DFT results

crystal; space group; system; method; remark; result
cubic indium(III) phosphide (InP); No. 216; substitutional Ga on the P site at the In-core 30° Shockley partial, Burgers vector 1/6⟨112⟩, line along ⟨110⟩, glide plane (111), core structure: glide set, with its core atoms paired along the line, one defect per 16.7 Å of line; dielectric-dependent r2SCAN hybrid on r2SCAN geometries; the same calculation in r2SCAN missed its lab check in Si; binding energy to the dislocation (positive if they attract, Fermi level 65% of the way up the gap, charge 0 at the core and -1 in the bulk) 1.16 eV
hexagonal gallium(III) nitride (GaN); No. 186; Ge substituting for Ga at an a-type threading edge dislocation (TED), Burgers vector 1/3⟨11-20⟩, line along [0001], glide plane (1-100), core structure: 8 ring, one defect per 10.4 Å of line; r²SCAN; "this method missed its lab check in Si; the clean core has a lower form, which was corrected for"; binding energy to the dislocation (positive if they attract, charge +1) 0.51 eV
GaSb; F-43m; Cd on Ga's site at the Ga core of the 90° Shockley partial, Burgers vector 1/6⟨112⟩, line along ⟨110⟩, glide plane (111), core structure: glide set, with the double-period reconstruction, one defect per 17.3 Å of line; r²SCAN; "this method missed its lab check in Si; includes the potential of a charged line, which depends on the cell"; binding energy to the dislocation (positive if they attract, charge -1) 0.17 eV
GaAs; F-43m; Bi on As's site at the As core of the 30° Shockley partial, Burgers vector 1/6⟨112⟩, line along ⟨110⟩, glide plane (111), core structure: glide set, with its core atoms paired along the line, one defect per 16.0 Å of line; dielectric-dependent r2SCAN hybrid on r2SCAN geometries; the same calculation in r2SCAN missed its lab check in Si; binding energy to the dislocation (positive if they attract, charge 0) 0.38 eV